Computed values

tetragonal TiSrO3 (space group #140), Al incorporated on the Ti sublattice (AlTi), charge +1, spin 1, about C1 symmetry, nucleus: Sr with 12 O at 2.66 to 2.86 Å, 2.84 Å from the atom with the most spin; HSE (remark: some of the distortion may be the host's own; the isotropic part lacks core polarization); isotropic HFC of ⁸⁷Sr 3.13 MHz; ⁸⁷Sr anisotropic hyperfine coupling b (A∥ = a + 2b) -0.16 MHz